DFT results

When a Ti dopant on a Mg site (site 2 of 2) in orthorhombic Mg3V2O8 (magnesium vanadium oxide) [Cmce] (1 in 6) is calculated with DFT-PBEsol, the substitution energy is 0.32 eV.
We ran BEEF-vdW on a N dopant on a C site in tetragonal Si7C [I-42m] (1 in 8) (remark: doubtful: it includes the strain energy of another functional's geometry) and found that its substitution energy is 0.25 eV.
We ran DFT-r2SCAN on an Y dopant on a Hf site in rhombohedral intermetallic Hf2V3Rh [R-3m] (1 in 8) and found that its substitution energy is 1.35 eV.
When a Pb dopant on a Pd site in cubic intermetallic Pd3In [Pm-3m] (1 in 24) is calculated with DFT (LDA), the substitution energy is -0.24 eV.
We ran r²SCAN+rVV10 on a Zn dopant on a Ga site in monoclinic Sc2GaAlN4 (scandium gallium aluminum nitride) [Pm] (1 in 4) (remark: doubtful: it includes the strain energy of another functional's geometry) and found that its substitution energy is 2.63 eV.
We ran TM on a C dopant on a Be site in zinc-blende BeSe (1 in 27) (remark: doubtful: it includes the strain energy of another functional's geometry) and found that its substitution energy is 6.26 eV.
We ran DFT-PBEsol on Al substituting for Co in Cr2Co [I4/mmm] (1 in 9) and found that its substitution energy is 0.05 eV.
When Cl substituting for O (next to 3 Lu) in Y2LuScO6 [P-6m2] (1 in 18) is calculated with GAM (remark: doubtful: it includes the strain energy of another functional's geometry), the substitution energy is 5.94 eV.